Simulation summary

## BeZn3TeS3 (space group Imm2), Cm order with 42% unlike pairs
PET-MAD-S 1.6 (machine-learned potential) results
G_VRH: 35.78 GPa
Young's modulus E in the Hill approximation: 91.54 GPa
frequency of the highest optical mode at Γ in the computed cell: 540.5 1/cm
energy relative to the ordered R3m structure: 12.06 meV atom⁻¹
Poisson's ratio from the Hill-averaged bulk and shear moduli: 0.279
polycrystalline P-wave velocity: 5.161 km/s

## MgYCu2 (space group Fm-3m, no. 225)
PET-OMat-S (machine-learned potential) results
G_VRH: 17.48 GPa
Young's modulus E in the Hill approximation: 48.29 GPa
c11: 91.59 GPa
c12: 55.84 GPa
c44: 17.22 GPa
Poisson's ratio from the Hill-averaged bulk and shear moduli: 0.381

## Cr2NiPt5 (space group I4/mmm, no. 139)
PET-OMat-S (machine-learned potential) results
G_VRH: 101.0 GPa
Young's modulus E in the Hill approximation: 257.6 GPa
c11: 351.3 GPa
c12: 82.32 GPa
c13: 142.3 GPa
c33: 283.6 GPa

## Rb3MnCl5 (space group I4/mcm, no. 140)
HSE06 results
G_VRH: 6.87 GPa
Young's modulus E in the Hill approximation: 17.41 GPa
c11: 18.15 GPa
c12: 7.35 GPa
c13: 10.30 GPa
c33: 20.91 GPa

## Ga5N3O3 (space group Pmm2, no. 25)
SevenNet-l3i5 (machine-learned potential) results
G_VRH: 44.83 GPa
Young's modulus E in the Hill approximation: 118.2 GPa
Poisson's ratio from the Hill-averaged bulk and shear moduli: 0.319
polycrystalline P-wave velocity: 5.720 km/s
polycrystalline shear wave velocity: 2.951 km/s
Debye temperature from elastic constants: 419.8 K

## CsRbHg2SbP (space group P-3m1, no. 164)
PBEsol results
G_VRH: 15.53 GPa
Young's modulus E in the Hill approximation: 38.96 GPa
c11: 69.06 GPa
c12: 28.44 GPa
c13: 9.79 GPa
c33: 30.72 GPa

## NiSc2S4 (space group Fd-3m, no. 227)
PET-OMat-S (machine-learned potential) results
remark: not the ground state
G_VRH: 17.87 GPa
Young's modulus E in the Hill approximation: 49.18 GPa
c11: 88.32 GPa
c12: 55.26 GPa
c44: 18.82 GPa
Poisson's ratio from the Hill-averaged bulk and shear moduli: 0.376

## Na2HgSiS3Se (space group Cm)
PBEsol results
G_VRH: 12.42 GPa
Young's modulus E in the Hill approximation: 33.08 GPa
Poisson's ratio from the Hill-averaged bulk and shear moduli: 0.331
polycrystalline P-wave velocity: 3.484 km/s
polycrystalline shear wave velocity: 1.750 km/s

## Nb7Mo (space group I4/mmm)
GFN1-xTB (tight binding) results
G_VRH: 41.15 GPa
Young's modulus E in the Hill approximation: 109.9 GPa
c11: 170.3 GPa
c12: 73.62 GPa
c13: 90.25 GPa
c33: 155.8 GPa

## K2Ru4As3P (space group Amm2)
SevenNet-l3i5 (machine-learned potential) results
G_VRH: 21.21 GPa
Young's modulus E in the Hill approximation: 53.60 GPa
Poisson's ratio from the Hill-averaged bulk and shear moduli: 0.264
polycrystalline P-wave velocity: 3.421 km/s
polycrystalline shear wave velocity: 1.937 km/s
Debye temperature from elastic constants: 230.0 K

## Mn3Al2Ge (space group Cmmm, no. 65)
PET-OMat-S (machine-learned potential) results
G_VRH: 75.15 GPa
Young's modulus E in the Hill approximation: 191.2 GPa
Poisson's ratio from the Hill-averaged bulk and shear moduli: 0.272
polycrystalline P-wave velocity: 6.257 km/s
polycrystalline shear wave velocity: 3.502 km/s
Debye temperature from elastic constants: 491.6 K

## VCu6In (space group P4/mmm), on the lattice of VPd6In
MACE-MPA-0 (machine-learned potential) results
G_VRH: 24.30 GPa
Young's modulus E in the Hill approximation: 61.70 GPa
c11: 71.65 GPa
c12: 38.82 GPa
c13: 33.22 GPa
c33: 54.17 GPa